Q: What does r²SCAN+rVV10 give for Al,Ta co-doped antipolar orthorhombic Pbca Hf0.5Zr0.5O2 with 6.25% Al and 6.25% Ta on the cation sites (on a (001) polar-phase template at -2% epitaxial strain, in its own energetically favored orientation, one Hf14Zr14Al2Ta2O64 quasirandom configuration) (remark: not checked against measurements)?
A: The relative energy (polar Pca2_1 film = 0) is -12.9 meV per formula unit.

Q: What does HSE06 on r²SCAN+rVV10 geometries give for polar orthorhombic ZrO2 with Ti substituting for 12.5% of the cations (on a (001) polar-phase template at +2% epitaxial strain, in its own energetically favored orientation, one Zr28Ti4O64 quasirandom configuration) (remark: not checked against measurements)?
A: The relative energy (polar Pca2_1 film = 0) is -11.9 meV per formula unit.

Task: estimate the DFT-LDA result for La-doped polar orthorhombic HfO2 (Pca2₁) with La on 6.25% of cation sites and charge-compensating vacancies on 1.56% of O sites (on a (111) polar-phase template at +3% epitaxial strain, in its own energetically favored orientation, one Hf30La2O63 quasirandom configuration) (remark: not checked against measurements).
Answer: relative energy (polar Pca2_1 film = 0) 0.0 meV per formula unit

Q: What does r²SCAN+rVV10 give for Hf0.5Zr0.5O2 in the tetragonal P42/nmc structure with Be replacing 3.12% of the cations, charge-balanced by vacancies on 1.56% of the O sites (on a (111) polar-phase template at 0% epitaxial strain, in its own energetically favored orientation, one Zr16Hf15BeO63 quasirandom configuration) (remark: this method missed its lab check)?
A: The relative energy (polar Pca2_1 film = 0) is 21.1 meV per formula unit.

Task: estimate the HSE06 on r²SCAN+rVV10 geometries result for antipolar orthorhombic (Pbca) HfO2 doped with 6.25 cat.% Ba, charge-compensated by oxygen vacancies on 3.12% of the O sites (on a (001) polar-phase template at +2% epitaxial strain, in its own energetically favored orientation, one Hf30Ba2O62 quasirandom configuration) (remark: not checked against measurements).
Answer: relative energy (polar Pca2_1 film = 0) -27.0 meV per formula unit

Q: What does r²SCAN+rVV10 give for Lu-doped polar orthorhombic HfO2 (Pca2₁) with Lu on 6.25% of cation sites and charge-compensating vacancies on 1.56% of O sites (on a (111) polar-phase template at +2% epitaxial strain, in its own energetically favored orientation, one Hf30Lu2O63 quasirandom configuration) (remark: not checked against measurements)?
A: The relative energy (polar Pca2_1 film = 0) is 0.0 meV per formula unit.

Task: estimate the r²SCAN result for polar orthorhombic ZrO2 with Ce substituting for 12.5% of the cations (on a (001) polar-phase template at 0% epitaxial strain, in its own energetically favored orientation, one Zr28Ce4O64 quasirandom configuration) (remark: not checked against measurements).
Answer: relative energy (polar Pca2_1 film = 0) 0.0 meV per formula unit

Task: estimate the HSE06 on r²SCAN+rVV10 geometries result for gallium-doped Hf0.5Zr0.5O2, monoclinic P21/c polymorph, 12.5% cation-site substitution, 3.12% of O sites vacant as compensation (on a (001) polar-phase template at +2% epitaxial strain, in its own energetically favored orientation, one Hf14Zr14Ga4O62 quasirandom configuration) (remark: not checked against measurements; the polar phase is strongly distorted).
Answer: relative energy (polar Pca2_1 film = 0) -79.1 meV per formula unit